{"formula": "LaPtGaN", "sg": "P4/nmm, No. 129", "xc": "SCAN", "DOS near EF (about ±0.2 eV) [states/eV per atom]": 0.295}
{"formula": "La4AgAuPb4", "sg": "Cm, No. 8", "xc": "r²SCAN", "DOS near EF (about ±0.2 eV) [states/eV per atom]": 0.714}
{"formula": "IrGe", "sg": "P63/mmc, No. 194", "xc": "vdW-DF-cx", "DOS near EF (about ±0.2 eV) [states/eV per atom]": 0.363, "average electron speed at the Fermi level [10⁵ m/s]": 8.221}
{"formula": "D019 Ni3Sn", "xc": "OFR2", "DOS near EF (about ±0.2 eV) [states/eV per atom]": 0.607}
{"formula": "quaternary Heusler MnFeCoGa", "sg": "F-43m", "case": "+1.5% biaxial strain in the (001) plane, other dimensions held", "xc": "PBEsol", "DOS near EF (about ±0.2 eV) [states/eV per atom]": 1.045, "average electron speed at the Fermi level [10⁵ m/s]": 0.997, "spin polarisation in the vicinity of the Fermi level [%]": 91.08, "largest atomic spin magnetic moment [Bohr magnetons]": 2.520, "E_strained − E_unstrained [meV per atom]": 5.747, "direction-averaged in-plane stress σip (positive for tension) [GPa]": 6.184}
{"formula": "SrCd3Ga2", "sg": "P6/mmm, No. 191", "xc": "rMS-RPBEl", "DOS near EF (about ±0.2 eV) [states/eV per atom]": 0.332}
{"formula": "Hf4AgIn3", "sg": "I4/mmm, No. 139", "case": "+3% biaxial strain parallel to (100), zero out-of-plane strain", "xc": "r²SCAN", "DOS near EF (about ±0.2 eV) [states/eV per atom]": 0.729, "direction-averaged in-plane stress σip (positive for tension) [GPa]": 6.369}
{"formula": "LuNiC2", "sg": "P4/nmm, No. 129", "xc": "r²SCAN", "DOS near EF (about ±0.2 eV) [states/eV per atom]": 0.388, "isotropic shear modulus μ (Hill approximation) [GPa]": 102.8, "Young's modulus E in the Hill approximation [GPa]": 261.5, "elastic constant C11 [GPa]": 311.1, "elastic constant C12 [GPa]": 152.5, "elastic constant C13 [GPa]": 99.42}
{"formula": "Pb2HgSnTeSe3", "sg": "Pm, No. 6", "case": "1.5 GPa", "xc": "HSE06", "DOS near EF (about ±0.2 eV) [states/eV per atom]": 0.054}
{"formula": "BaYMn4P4", "sg": "P4/mmm", "case": "at 6 GPa", "xc": "rMS-RPBEl", "DOS near EF (about ±0.2 eV) [states/eV per atom]": 0.315, "spin polarisation in the vicinity of the Fermi level [%]": -6.13, "largest atomic spin magnetic moment [Bohr magnetons]": 1.830}
{"formula": "MnP-type palladium monosilicide", "sg": "Pnma, No. 62", "xc": "LDA", "DOS near EF (about ±0.2 eV) [states/eV per atom]": 0.248}
{"formula": "LaAuAg", "sg": "I4mm, No. 107", "case": "at the lattice parameters of HfAuAg", "xc": "OFR2", "DOS near EF (about ±0.2 eV) [states/eV per atom]": 0.399, "average electron speed at the Fermi level [10⁵ m/s]": 7.013}
{"formula": "TiNb3W3Al", "sg": "R3, No. 146", "case": "+1.5% strain applied along the [11-20] axis", "xc": "r2SCAN-L", "DOS near EF (about ±0.2 eV) [states/eV per atom]": 0.606}
{"formula": "Co3Ni", "sg": "I4/mmm, No. 139", "xc": "TM", "DOS near EF (about ±0.2 eV) [states/eV per atom]": 0.889, "spin polarisation in the vicinity of the Fermi level [%]": -71.39, "largest atomic spin magnetic moment [Bohr magnetons]": 1.738}
{"formula": "BaRhIrSn2", "sg": "I-4m2", "case": "-1.2% biaxial strain in the (100) plane", "xc": "optB88-vdW", "DOS near EF (about ±0.2 eV) [states/eV per atom]": 0.447}
{"formula": "Ba4MgAgSn4", "sg": "Cm, No. 8", "xc": "PBEsol", "DOS near EF (about ±0.2 eV) [states/eV per atom]": 0.470}